Simulation summary

NbReS2Se2 (P-6m2, no. 187)
functional: LDA
E_f: -0.68 eV/atom

Ba2ZrSnO6 (P4/mmm), +3% biaxial strain in the (100) plane, other dimensions held
functional: GGA-PBEsol
nearest-neighbor distance averaged over all atoms: 2.280 Å
d_min(O–first shell): 2.087 Å
longest O bond length in the first coordination shell: 2.150 Å